DFT results

[PBEsol] alpha-aluminum(III) oxide in R-3c, #167, Rh at the Al position, charge-neutral: on-site force constant of Rh (softest direction) = 39.3 eV/Å², on-site force constant of Rh (intermediate direction) = 41.8 eV/Å², on-site force constant of Rh (stiffest direction) = 41.8 eV/Å²
[r2SCAN] 4H-carborundum, Rh at the C position, polytype 4H, cubic (k) C lattice site, charge state q = +1: on-site force constant of Rh (softest direction) = 20.4 eV/Å², on-site force constant of Rh (intermediate direction) = 20.4 eV/Å², on-site force constant of Rh (stiffest direction) = 25.7 eV/Å²
[HSE06] germanium, Rh on a lattice site, q = -1 (remark: rough, as its electronic state depends on the k-points; rough, as an atom is too loosely held to be harmonic; the force constants are rough): on-site force constant of Rh (softest direction) = 12.9 eV/Å², on-site force constant of Rh (intermediate direction) = 13.0 eV/Å², on-site force constant of Rh (stiffest direction) = 18.8 eV/Å²
[HSE06] elemental silicon, Rh on a lattice site, q = +1 (remark: from a small supercell, whose images affect the defect strongly): on-site force constant of Rh (in any direction) = 13.9 eV/Å²